First-principles data

We ran DFT-r2SCAN on Ru5Si4 in Pnma and found that its formation energy is -0.58 eV per atom.